Calculated properties

Zr5CN4 (Immm), neutral Zr vacancy (site 3 of 3), 30-atom cell, from the pure elements by MACE-MPA-0 (machine-learned potential) -> defect formation enthalpy ΔHf 4.32 eV
MgZn₃S₃Se (112̄0) surface (P3m1), 7.8 Å thick film by HSE06 -> ionization potential (IP) 6.70 eV
BaSe₂S (P4̄2₁m) by HSE06 -> calculated width of the largest electronic gap close to EF 1.971 eV, calculated energy gap between occupied and unoccupied states 1.971 eV
CuFeCoGe2 (P2/c), Ni substituting for Cu, 1 in 6 by PBEsol -> density of electronic states g(E) within roughly 0.4 eV on either side of the Fermi level 0.680 states/eV per atom
Ti₄AlN₃ (P6₃/mmc), Cr atom occupying an Al lattice site, 25% Cr-doped by rev-vdW-DF2+U -> calculated energy gap between occupied and unoccupied states 0.000 eV
La₂IrPt₃Ga₄ (C222) by r2SCAN -> density of electronic states g(E) within roughly 0.4 eV on either side of the Fermi level 0.533 states/eV per atom
MnZn₄Ga₈ (Immm) by r2SCAN -> E_form 0.03 eV per atom
CuNb₂O₆ (100) surface (P1̄), 10.9 Å thick film by r2SCAN+D3(BJ) (remark: not the ground state; doubtful: it includes the strain energy of another functional's geometry) -> γ_surf 0.98 J m-2
Ga₄AlAsP₄ (Imm2) by PBE0 -> calculated bandgap energy 2.76 eV
Cu (Fm-3m) by LDA+SOC -> density of electronic states g(E) within roughly 0.4 eV on either side of the Fermi level 0.296 states/eV per atom
TaNb3Se3S3 (Pm) by LAK (remark: doubtful: it includes the strain energy of another functional's geometry) -> E_form -1.05 eV per atom
ordered Na₀.₁₂₅Li₀.₈₇₅O (Imm2) by r2SCAN -> average volume per atom 10.1 Å³/atom
ordered Sn₀.₃₇₅Si₀.₁₂₅Ge₀.₅ (Amm2), neutral Sn vacancy (next to 2 Ge, 1 Si and 1 Sn), 32-atom host supercell, chemical potentials taken from the elemental phases by r2SCAN (remark: doubtful: a label or description may not fit the structure that was computed) -> defect formation enthalpy ΔHf 2.03 eV
Sc₂InHf₂N₅ (C2/m), neutral N vacancy (next to 3 Hf and 3 Sc), 30-atom host supercell, chemical potentials taken from the elemental phases by HSE06 (remark: doubtful: it includes the strain energy of another functional's geometry) -> defect formation enthalpy ΔHf 4.36 eV
Cd₄HgS₄Se (Imm2) by TM (remark: doubtful: it includes the strain energy of another functional's geometry) -> E_form -0.49 eV per atom
SrMg₄Zn (Pmma), Ag atom occupying a Mg lattice site (next to 6 Mg, 4 Sr and 2 Zn), substituted fraction x = 1/16 by HSE06 -> substitution energy E_sub -0.03 eV
ScV₂Ga₄ (101) surface (I4/mmm), 4.0 Å thick film by WC -> work function Φ 4.64 eV
Na₂CdBr₄ (Cmmm), neutral interstitial Na, 28 atoms per supercell by r2SCAN+D3(BJ) -> calculated width of the largest electronic gap close to EF 3.461 eV, calculated energy gap between occupied and unoccupied states 0.000 eV
La₂Cu₂O₅ (C2/m) by N12 (remark: doubtful: it includes the strain energy of another functional's geometry) -> E_form -2.13 eV per atom
In₃Te (110) surface (P4/mmm), 8.3 Å thick film by PBEsol (remark: doubtful) -> density of electronic states g(E) within roughly 0.2 eV on either side of the Fermi level 0.300 states/eV per atom
WCr₅ (110) surface (C2/m), 11.0 Å thick film by HSE06 -> calculated bandgap energy 0.00 eV
CdZnSn2As4 (I-4), neutral Zn vacancy, 40-atom cell, from the pure elements by vdW-DF3-opt1 (remark: doubtful) -> defect formation enthalpy ΔHf 1.90 eV
NiAgCu₄ (101̄0) surface (P3̄m1), 4.5 Å thick film by HSE06 (remark: doubtful) -> work function Φ 4.24 eV
AlB2-type MgB₂, Ta atom occupying a Mg lattice site, substituted fraction x = 1/18 by r2SCAN -> density of electronic states g(E) within roughly 0.4 eV on either side of the Fermi level 0.198 states/eV per atom
TiMoAuAl (Pmmm) by r2SCAN+SOC -> density of electronic states g(E) within roughly 0.4 eV on either side of the Fermi level 0.591 states/eV per atom
ScMoB₂ (Amm2) by rev-vdW-DF2 -> density of electronic states g(E) within roughly 0.2 eV on either side of the Fermi level 0.378 states/eV per atom, Fermi-surface average of vF 4.301 10⁵ m/s
Hf2Sn2PtSe10, As substituting for Se (site 3 of 10) in a sheet, 10% As by r2SCAN -> length of lattice vector a 3.755 Å, b 32.16 Å, z_max − z_min of the atomic positions 3.767 Å, doped-site bond distance d_avg, averaged over the 3 nearest neighbours 2.745 Å, per-atom area change ΔA/A0 -1.616 %
La₂CoAlO₆ (112̄0) surface (R3̄), 5.4 Å thick film by PBEsol -> highest spin magnetic moment among all atomic sites 1.488 μ_B
2H-AgAlO₂, Se atom occupying an Ag lattice site, substituted fraction x = 1/8 by HSE06 (remark: doubtful) -> net spin magnetic moment per cell 0.500 μ_B, highest spin magnetic moment among all atomic sites 0.155 μ_B
ordered Zr₃In₀.₅Al₀.₅ (Pm3̄) by r2SCAN+D3(BJ)-ATM+SOC -> density of electronic states g(E) within roughly 0.4 eV on either side of the Fermi level 1.056 states/eV per atom
CsNpCuS₃ (Cmcm), Co atom occupying a Cu lattice site, substituted fraction x = 1/6 by r2SCAN -> density of electronic states g(E) within roughly 0.4 eV on either side of the Fermi level 0.069 states/eV per atom, spin polarisation near the Fermi level 64.48 %, net spin magnetic moment per cell 20 μ_B, highest spin magnetic moment among all atomic sites 3.173 μ_B
SnGe11Si4 (P1), neutral Si vacancy (site 2 of 4), 32-atom cell, from the pure elements by r2SCAN -> defect formation enthalpy ΔHf 2.95 eV